BiHgCs6F2 [Fm-3m]
functional: PBEsol
rise of pressure for each kelvin at fixed volume and 300 K by PBEsol: 1.70 MPa/K

Be2NaRbF6 [P2_1]
functional: PBEsol
rise of pressure for each kelvin at fixed volume and 300 K by PBEsol: 1.97 MPa/K